HSE06@PBE predicts that ordered Hf₀.₅Zr₀.₅O₂ (Cmmm) has a calculated band gap of 5.6 eV. HSE06@PBE gives the ordered Sn₀.₅Ge₀.₅O₂ (010) surface (Cmmm) (t_film = 9.8 Å) a calculated band gap of 2.4 eV. PBE0@PBE predicts that an atomically thin sheet of AlTe has a calculated band gap of 2.8 eV. PW91 gives the (010) face of sinoite (Si₂N₂O) (t_film = 11.0 Å) a calculated band gap of 3.1 eV. SCAN gives the cubic HgTe (110) surface (F4̄3m) (t_film = 11.8 Å) a calculated band gap of 0.3 eV. In experiments on bulk HgTe (F-43m), the band gap is 0.0 eV (300 K). PBE+D3(BJ) gives PtSiSe₂TeS (Cm) a calculated band gap of 0.0 eV. DFT-r2SCAN predicts that the AlB₂N₂P (100) surface (Imm2) (t_film = 6.4 Å) has a calculated band gap of 0.0 eV. DFT-PBE gives the NbNiSi (110) surface (F4̄3m) (t_film = 5.9 Å) a calculated band gap of 0.0 eV. DFT (LDA) gives the Zr₂N (100) surface (P4₂/mnm) (t_film = 5.4 Å) a calculated band gap of 0.0 eV. DFT-PBEsol gives the RuRhGa₂ (110) surface (Fm3̄m) (t_film = 10.6 Å) a calculated band gap of 0.0 eV. DFT-r2SCAN predicts that a (001)-oriented slab of Hg (~8 Å thick, outermost Hg replaced by Li) has a calculated band gap of 0.0 eV. DFT-r2SCAN gives Al₂B₄N₃P₃ (Cm) a calculated band gap of 0.0 eV. HSE06@PBE predicts that the InGaAl₂N₄ (112̄0) surface (P3m1) (t_film = 8.1 Å) has a calculated band gap of 2.4 eV. DFT-PBEsol gives the AgCu₂ (112̄0) surface (P3̄m1) (t_film = 6.7 Å) a calculated band gap of 0.0 eV. DFT-PBE gives the Rb₄HCl₃ (110) surface (P4/mmm) (t_film = 9.7 Å) a calculated band gap of 3.0 eV. HSE06@PBE gives an atomically thin sheet of In₂SbI (P6₃mc) (1-layer-thick film) a calculated band gap of 1.3 eV.